{"compound": "LiRhAl₂", "space_group": "#225", "system": "r2SCAN-optimized geometry", "method": "PBEsol + Boltzmann transport with a constant mean free path", "remark": "the same calculation in r2SCAN missed its lab check", "normal Hall coefficient at 295 K (low field, negative for n-type conduction) [×10⁻¹⁰ m³/C]": 0.577}
{"compound": "Sc3P", "space_group": "Pnma", "system": "r2SCAN structure, axes c < a < b", "method": "LAK + Boltzmann transport with a constant mean free path", "remark": "the same calculation in r2SCAN missed its lab check; the mean Hall coefficient's sign depends on the scattering that is assumed", "ordinary low-field Hall coefficient R_H for B ∥ a at 295 K (negative for electrons) [×10⁻¹⁰ m³/C]": -1.36, "initial slope dρ_H/dB of the ordinary Hall resistivity for B ∥ b at 295 K (negative if electron-like) [×10⁻¹⁰ m³/C]": -17.9, "low-field ordinary Hall coefficient R_H at 295 K for B ∥ c [×10⁻¹⁰ m³/C]": 22.4, "direction-averaged initial slope dρ_H/dB of the ordinary Hall resistivity at 295 K (negative if electron-like) [×10⁻¹⁰ m³/C]": 1.06}
{"compound": "Pd₃Tl₂Se₂", "space_group": "#166", "system": "r2SCAN-optimized geometry", "method": "LAK + Boltzmann transport with a constant relaxation time", "remark": "the same calculation in r2SCAN missed its lab check on Hall coefficients for a constant mean free path", "ordinary low-field Hall coefficient R_H for B ∥ a at 295 K (negative for electrons) [×10⁻¹⁰ m³/C]": -5.84, "low-field ordinary Hall coefficient R_H at 295 K for B ∥ c [×10⁻¹⁰ m³/C]": -1.65, "direction-averaged initial slope dρ_H/dB of the ordinary Hall resistivity at 295 K (negative if electron-like) [×10⁻¹⁰ m³/C]": -4.44}
{"compound": "SrHg₂Sn₂", "space_group": "#12", "system": "r2SCAN-relaxed structure, b < c < a", "method": "r2SCAN + Boltzmann transport with a constant mean free path", "remark": "this method missed its lab check; a component's sign depends on the scattering that is assumed; the bands' parts of the mean Hall coefficient nearly cancel, so unequal scattering could change even its sign", "direction-averaged initial slope dρ_H/dB of the ordinary Hall resistivity at 295 K (negative if electron-like) [×10⁻¹⁰ m³/C]": -2.67}
{"compound": "Zr₂Ni₁₂P₇", "space_group": "#174", "system": "r2SCAN-optimized geometry", "method": "r2SCAN + SOC + Boltzmann transport with a constant relaxation time", "remark": "the same calculation in r2SCAN missed its lab check on Hall coefficients for a constant mean free path; the mean Hall coefficient's sign depends on the scattering that is assumed; so anisotropic that a polycrystal's value can lie far from the mean", "ordinary low-field Hall coefficient R_H for B ∥ a at 295 K (negative for electrons) [×10⁻¹⁰ m³/C]": 5.96, "low-field ordinary Hall coefficient R_H at 295 K for B ∥ c [×10⁻¹⁰ m³/C]": -3.46, "direction-averaged initial slope dρ_H/dB of the ordinary Hall resistivity at 295 K (negative if electron-like) [×10⁻¹⁰ m³/C]": 2.82}
{"compound": "ScNi2Ga", "space_group": "Fm-3m", "system": "r2SCAN structure", "method": "HSE06 + Boltzmann transport with a constant relaxation time", "remark": "the same calculation in r2SCAN missed its lab check on Hall coefficients for a constant mean free path", "normal Hall coefficient at 295 K (low field, negative for n-type conduction) [×10⁻¹⁰ m³/C]": 0.570}
{"compound": "SrHg", "space_group": "#221", "system": "r2SCAN-optimized geometry", "method": "HSE06 + Boltzmann transport with a constant mean free path", "remark": "the same calculation in r2SCAN missed its lab check", "normal Hall coefficient at 295 K (low field, negative for n-type conduction) [×10⁻¹⁰ m³/C]": 0.577}
{"compound": "Y₅Pt₃", "space_group": "#193", "system": "r2SCAN-optimized geometry", "method": "r2SCAN + Boltzmann transport with a constant relaxation time", "remark": "this method missed its lab check on Hall coefficients for a constant mean free path; the mean Hall coefficient's sign depends on the scattering that is assumed; so anisotropic that a polycrystal's value can lie far from the mean", "ordinary low-field Hall coefficient R_H for B ∥ a at 295 K (negative for electrons) [×10⁻¹⁰ m³/C]": 1.08, "low-field ordinary Hall coefficient R_H at 295 K for B ∥ c [×10⁻¹⁰ m³/C]": -2.96, "direction-averaged initial slope dρ_H/dB of the ordinary Hall resistivity at 295 K (negative if electron-like) [×10⁻¹⁰ m³/C]": -0.265}
{"compound": "YAuAl", "space_group": "#62", "system": "structure optimized with r2SCAN, axes chosen so that c > a > b", "method": "r2SCAN + SOC + Boltzmann transport with a constant mean free path", "remark": "the same calculation in r2SCAN missed its lab check; a component's sign depends on the scattering that is assumed; so anisotropic that a polycrystal's value can lie far from the mean", "ordinary low-field Hall coefficient R_H for B ∥ a at 295 K (negative for electrons) [×10⁻¹⁰ m³/C]": 4.79, "initial slope dρ_H/dB of the ordinary Hall resistivity for B ∥ b at 295 K (negative if electron-like) [×10⁻¹⁰ m³/C]": -2.20, "low-field ordinary Hall coefficient R_H at 295 K for B ∥ c [×10⁻¹⁰ m³/C]": 2.28, "direction-averaged initial slope dρ_H/dB of the ordinary Hall resistivity at 295 K (negative if electron-like) [×10⁻¹⁰ m³/C]": 1.62}
{"compound": "Y₆Pt₁₃Ga₄", "space_group": "#229", "system": "r2SCAN-optimized geometry", "method": "PBEsol + Boltzmann transport with a constant mean free path", "remark": "the same calculation in r2SCAN missed its lab check; the mean Hall coefficient's sign depends on the scattering that is assumed", "normal Hall coefficient at 295 K (low field, negative for n-type conduction) [×10⁻¹⁰ m³/C]": 2.48}
{"compound": "Cu₂HfIn", "space_group": "#225", "method": "r2SCAN + Boltzmann transport with electron-phonon scattering", "remark": "this method missed its lab check on Hall coefficients for a constant mean free path", "normal Hall coefficient at 295 K (low field, negative for n-type conduction) [×10⁻¹⁰ m³/C]": -2.77, "μ_Hall (T = 295 K, e-ph scattering only) [cm² V⁻¹ s⁻¹]": 22}
{"compound": "La3AlC", "space_group": "Pm-3m", "system": "r2SCAN structure", "method": "LAK + Boltzmann transport with a constant relaxation time", "remark": "the same calculation in r2SCAN missed its lab check on Hall coefficients for a constant mean free path", "normal Hall coefficient at 295 K (low field, negative for n-type conduction) [×10⁻¹⁰ m³/C]": 15.2}
{"compound": "ScPdGa", "space_group": "#62", "system": "structure optimized with r2SCAN, axes chosen so that c > a > b", "method": "LAK + Boltzmann transport with a constant mean free path", "remark": "the same calculation in r2SCAN missed its lab check; a component's sign depends on the scattering that is assumed; so anisotropic that a polycrystal's value can lie far from the mean", "ordinary low-field Hall coefficient R_H for B ∥ a at 295 K (negative for electrons) [×10⁻¹⁰ m³/C]": 3.83, "initial slope dρ_H/dB of the ordinary Hall resistivity for B ∥ b at 295 K (negative if electron-like) [×10⁻¹⁰ m³/C]": -0.377, "low-field ordinary Hall coefficient R_H at 295 K for B ∥ c [×10⁻¹⁰ m³/C]": -0.703, "direction-averaged initial slope dρ_H/dB of the ordinary Hall resistivity at 295 K (negative if electron-like) [×10⁻¹⁰ m³/C]": 0.918}
{"compound": "LuZn12", "space_group": "I4/mmm", "system": "r2SCAN structure", "method": "r2SCAN + Boltzmann transport with a constant relaxation time", "remark": "this method missed its lab check on Hall coefficients for a constant mean free path; the mean Hall coefficient's sign depends on the scattering that is assumed", "ordinary low-field Hall coefficient R_H for B ∥ a at 295 K (negative for electrons) [×10⁻¹⁰ m³/C]": -2.33, "low-field ordinary Hall coefficient R_H at 295 K for B ∥ c [×10⁻¹⁰ m³/C]": 1.16, "direction-averaged initial slope dρ_H/dB of the ordinary Hall resistivity at 295 K (negative if electron-like) [×10⁻¹⁰ m³/C]": -1.17}
{"compound": "α-LiBi", "system": "r2SCAN-optimized geometry", "method": "r2SCAN + SOC + Boltzmann transport with a constant relaxation time", "remark": "the same calculation in r2SCAN missed its lab check on Hall coefficients for a constant mean free path; a component's sign depends on the scattering that is assumed; so anisotropic that a polycrystal's value can lie far from the mean", "ordinary low-field Hall coefficient R_H for B ∥ a at 295 K (negative for electrons) [×10⁻¹⁰ m³/C]": -0.576, "low-field ordinary Hall coefficient R_H at 295 K for B ∥ c [×10⁻¹⁰ m³/C]": -0.840, "direction-averaged initial slope dρ_H/dB of the ordinary Hall resistivity at 295 K (negative if electron-like) [×10⁻¹⁰ m³/C]": -0.664}
{"compound": "Nb₃Se₄", "space_group": "#176", "system": "r2SCAN-optimized geometry", "method": "r2SCAN + SOC + Boltzmann transport with a constant mean free path", "remark": "the same calculation in r2SCAN missed its lab check; the mean Hall coefficient's sign depends on the scattering that is assumed; so anisotropic that a polycrystal's value can lie far from the mean", "ordinary low-field Hall coefficient R_H for B ∥ a at 295 K (negative for electrons) [×10⁻¹⁰ m³/C]": -0.624, "low-field ordinary Hall coefficient R_H at 295 K for B ∥ c [×10⁻¹⁰ m³/C]": -64.2, "direction-averaged initial slope dρ_H/dB of the ordinary Hall resistivity at 295 K (negative if electron-like) [×10⁻¹⁰ m³/C]": -21.8}
{"compound": "ZrCuSi2", "space_group": "P4/nmm", "method": "r2SCAN + Boltzmann transport with electron-phonon scattering", "remark": "this method missed its lab check on Hall coefficients for a constant mean free path", "ordinary low-field Hall coefficient R_H for B ∥ a at 295 K (negative for electrons) [×10⁻¹⁰ m³/C]": 5.25, "low-field ordinary Hall coefficient R_H at 295 K for B ∥ c [×10⁻¹⁰ m³/C]": 0.470, "direction-averaged initial slope dρ_H/dB of the ordinary Hall resistivity at 295 K (negative if electron-like) [×10⁻¹⁰ m³/C]": 3.65, "phonon-limited Hall mobility at 295 K from direction-averaged transport coefficients [cm² V⁻¹ s⁻¹]": 16}
{"compound": "HfMoGe", "space_group": "#62", "system": "structure optimized with r2SCAN, axes chosen so that c > a > b", "method": "HSE06 + Boltzmann transport with a constant relaxation time", "remark": "the same calculation in r2SCAN missed its lab check on Hall coefficients for a constant mean free path; a component's sign depends on the scattering that is assumed", "ordinary low-field Hall coefficient R_H for B ∥ a at 295 K (negative for electrons) [×10⁻¹⁰ m³/C]": -1.21, "initial slope dρ_H/dB of the ordinary Hall resistivity for B ∥ b at 295 K (negative if electron-like) [×10⁻¹⁰ m³/C]": -10.4, "low-field ordinary Hall coefficient R_H at 295 K for B ∥ c [×10⁻¹⁰ m³/C]": 3.59, "direction-averaged initial slope dρ_H/dB of the ordinary Hall resistivity at 295 K (negative if electron-like) [×10⁻¹⁰ m³/C]": -2.69}
{"compound": "BaCuAs", "space_group": "#194", "system": "r2SCAN-optimized geometry", "method": "r2SCAN + SOC + Boltzmann transport with a constant mean free path", "remark": "the same calculation in r2SCAN missed its lab check; without dispersion, so weakly bound layers or chains may lie too far apart; its Fermi surface is small, so slight doping could change this greatly; it has a gap, or nearly one, in some functional, so may be no metal; the mean Hall coefficient's sign depends on the scattering that is assumed; so anisotropic that a polycrystal's value can lie far from the mean", "ordinary low-field Hall coefficient R_H for B ∥ a at 295 K (negative for electrons) [×10⁻¹⁰ m³/C]": -148, "low-field ordinary Hall coefficient R_H at 295 K for B ∥ c [×10⁻¹⁰ m³/C]": 103, "direction-averaged initial slope dρ_H/dB of the ordinary Hall resistivity at 295 K (negative if electron-like) [×10⁻¹⁰ m³/C]": -64.4}
{"compound": "NbNiB", "space_group": "#63", "system": "DFT-r2SCAN optimised structure, c_0 < a_0 < b_0", "method": "r2SCAN + Boltzmann transport with a constant relaxation time", "remark": "this method missed its lab check on Hall coefficients for a constant mean free path; the mean Hall coefficient's sign depends on the scattering that is assumed; so anisotropic that a polycrystal's value can lie far from the mean", "ordinary low-field Hall coefficient R_H for B ∥ a at 295 K (negative for electrons) [×10⁻¹⁰ m³/C]": -0.381, "initial slope dρ_H/dB of the ordinary Hall resistivity for B ∥ b at 295 K (negative if electron-like) [×10⁻¹⁰ m³/C]": -1.27, "low-field ordinary Hall coefficient R_H at 295 K for B ∥ c [×10⁻¹⁰ m³/C]": -1.37, "direction-averaged initial slope dρ_H/dB of the ordinary Hall resistivity at 295 K (negative if electron-like) [×10⁻¹⁰ m³/C]": -1.01}
{"compound": "YCBr", "space_group": "#12", "system": "structure optimized with r2SCAN, axes chosen so that c > a > b", "method": "PBEsol + Boltzmann transport with a constant mean free path", "remark": "the same calculation in r2SCAN missed its lab check; without dispersion, so weakly bound layers or chains may lie too far apart; so anisotropic that a polycrystal's value can lie far from the mean; numerically unsure, as it hardly conducts in one direction", "direction-averaged initial slope dρ_H/dB of the ordinary Hall resistivity at 295 K (negative if electron-like) [×10⁻¹⁰ m³/C]": 3.42}
{"compound": "rocksalt SnP", "system": "r2SCAN-optimized geometry", "method": "HSE06 + Boltzmann transport with a constant mean free path", "remark": "the same calculation in r2SCAN missed its lab check", "normal Hall coefficient at 295 K (low field, negative for n-type conduction) [×10⁻¹⁰ m³/C]": -2.37}
{"compound": "TaPtTe5", "space_group": "Cmcm", "system": "r2SCAN structure, axes a < b < c", "method": "LAK + Boltzmann transport with a constant mean free path", "remark": "the same calculation in r2SCAN missed its lab check; without dispersion, so weakly bound layers or chains may lie too far apart; so anisotropic that a polycrystal's value can lie far from the mean; numerically unsure, as it hardly conducts in one direction", "ordinary low-field Hall coefficient R_H for B ∥ a at 295 K (negative for electrons) [×10⁻¹⁰ m³/C]": 50.0, "initial slope dρ_H/dB of the ordinary Hall resistivity for B ∥ b at 295 K (negative if electron-like) [×10⁻¹⁰ m³/C]": 7.72, "low-field ordinary Hall coefficient R_H at 295 K for B ∥ c [×10⁻¹⁰ m³/C]": 14.4, "direction-averaged initial slope dρ_H/dB of the ordinary Hall resistivity at 295 K (negative if electron-like) [×10⁻¹⁰ m³/C]": 24.0}
{"compound": "InP₃", "space_group": "#166", "system": "r2SCAN-optimized geometry", "method": "PBEsol + Boltzmann transport with a constant mean free path", "remark": "the same calculation in r2SCAN missed its lab check; the mean Hall coefficient's sign depends on the scattering that is assumed", "ordinary low-field Hall coefficient R_H for B ∥ a at 295 K (negative for electrons) [×10⁻¹⁰ m³/C]": 13.3, "low-field ordinary Hall coefficient R_H at 295 K for B ∥ c [×10⁻¹⁰ m³/C]": 20.8, "direction-averaged initial slope dρ_H/dB of the ordinary Hall resistivity at 295 K (negative if electron-like) [×10⁻¹⁰ m³/C]": 15.8}
{"compound": "CuAl2-type Mo₂B", "system": "r2SCAN-optimized geometry", "method": "LAK + Boltzmann transport with a constant mean free path", "remark": "the same calculation in r2SCAN missed its lab check; the lattice has imaginary phonons at 295 K in one or more functionals", "ordinary low-field Hall coefficient R_H for B ∥ a at 295 K (negative for electrons) [×10⁻¹⁰ m³/C]": -2.26, "low-field ordinary Hall coefficient R_H at 295 K for B ∥ c [×10⁻¹⁰ m³/C]": -0.801, "direction-averaged initial slope dρ_H/dB of the ordinary Hall resistivity at 295 K (negative if electron-like) [×10⁻¹⁰ m³/C]": -1.77}
{"compound": "CaPt₅", "space_group": "#191", "system": "r2SCAN-optimized geometry", "method": "r2SCAN + SOC + Boltzmann transport with a constant relaxation time", "remark": "the same calculation in r2SCAN missed its lab check on Hall coefficients for a constant mean free path; the mean Hall coefficient's sign depends on the scattering that is assumed", "ordinary low-field Hall coefficient R_H for B ∥ a at 295 K (negative for electrons) [×10⁻¹⁰ m³/C]": 1.88, "low-field ordinary Hall coefficient R_H at 295 K for B ∥ c [×10⁻¹⁰ m³/C]": 1.62, "direction-averaged initial slope dρ_H/dB of the ordinary Hall resistivity at 295 K (negative if electron-like) [×10⁻¹⁰ m³/C]": 1.79}
{"compound": "Ca₅Au₃", "space_group": "#140", "system": "r2SCAN-optimized geometry", "method": "r2SCAN + Boltzmann transport with a constant relaxation time", "remark": "this method missed its lab check on Hall coefficients for a constant mean free path; a component's sign depends on the scattering that is assumed", "ordinary low-field Hall coefficient R_H for B ∥ a at 295 K (negative for electrons) [×10⁻¹⁰ m³/C]": -11.6, "low-field ordinary Hall coefficient R_H at 295 K for B ∥ c [×10⁻¹⁰ m³/C]": -1.51, "direction-averaged initial slope dρ_H/dB of the ordinary Hall resistivity at 295 K (negative if electron-like) [×10⁻¹⁰ m³/C]": -8.26}
{"compound": "CaIrSi₃", "space_group": "#107", "system": "r2SCAN-optimized geometry", "method": "r2SCAN + SOC + Boltzmann transport with a constant relaxation time", "remark": "the same calculation in r2SCAN missed its lab check on Hall coefficients for a constant mean free path", "ordinary low-field Hall coefficient R_H for B ∥ a at 295 K (negative for electrons) [×10⁻¹⁰ m³/C]": 3.08, "low-field ordinary Hall coefficient R_H at 295 K for B ∥ c [×10⁻¹⁰ m³/C]": -1.15, "direction-averaged initial slope dρ_H/dB of the ordinary Hall resistivity at 295 K (negative if electron-like) [×10⁻¹⁰ m³/C]": 1.67}
{"compound": "CuAl2-type Cr₂B", "system": "r2SCAN-optimized geometry", "method": "r2SCAN + Boltzmann transport with a constant relaxation time", "remark": "this method missed its lab check on Hall coefficients for a constant mean free path; the lattice has imaginary phonons at 295 K in one or more functionals; a component's sign depends on the scattering that is assumed; so anisotropic that a polycrystal's value can lie far from the mean", "ordinary low-field Hall coefficient R_H for B ∥ a at 295 K (negative for electrons) [×10⁻¹⁰ m³/C]": -2.78, "low-field ordinary Hall coefficient R_H at 295 K for B ∥ c [×10⁻¹⁰ m³/C]": -2.29, "direction-averaged initial slope dρ_H/dB of the ordinary Hall resistivity at 295 K (negative if electron-like) [×10⁻¹⁰ m³/C]": -2.62}
{"compound": "Zr5Pd9P7", "space_group": "Amm2", "system": "r2SCAN structure, axes a < c < b", "method": "r2SCAN + SOC + Boltzmann transport with a constant relaxation time", "remark": "the same calculation in r2SCAN missed its lab check on Hall coefficients for a constant mean free path; a component's sign depends on the scattering that is assumed", "ordinary low-field Hall coefficient R_H for B ∥ a at 295 K (negative for electrons) [×10⁻¹⁰ m³/C]": -1.54, "initial slope dρ_H/dB of the ordinary Hall resistivity for B ∥ b at 295 K (negative if electron-like) [×10⁻¹⁰ m³/C]": -4.47, "low-field ordinary Hall coefficient R_H at 295 K for B ∥ c [×10⁻¹⁰ m³/C]": 49.3, "direction-averaged initial slope dρ_H/dB of the ordinary Hall resistivity at 295 K (negative if electron-like) [×10⁻¹⁰ m³/C]": 14.4}
{"compound": "YNiGa", "space_group": "#62", "system": "structure optimized with r2SCAN, axes chosen so that c > a > b", "method": "PBEsol + Boltzmann transport with a constant mean free path", "remark": "the same calculation in r2SCAN missed its lab check; a component's sign depends on the scattering that is assumed", "ordinary low-field Hall coefficient R_H for B ∥ a at 295 K (negative for electrons) [×10⁻¹⁰ m³/C]": -1.81, "initial slope dρ_H/dB of the ordinary Hall resistivity for B ∥ b at 295 K (negative if electron-like) [×10⁻¹⁰ m³/C]": -5.23, "low-field ordinary Hall coefficient R_H at 295 K for B ∥ c [×10⁻¹⁰ m³/C]": -0.633, "direction-averaged initial slope dρ_H/dB of the ordinary Hall resistivity at 295 K (negative if electron-like) [×10⁻¹⁰ m³/C]": -2.56}
{"compound": "W₂NiP₃", "space_group": "#12", "system": "r2SCAN-relaxed structure, b < c < a", "method": "r2SCAN + Boltzmann transport with a constant mean free path", "remark": "this method missed its lab check; the bands' parts of the mean Hall coefficient nearly cancel, so unequal scattering could change even its sign", "direction-averaged initial slope dρ_H/dB of the ordinary Hall resistivity at 295 K (negative if electron-like) [×10⁻¹⁰ m³/C]": 1.28}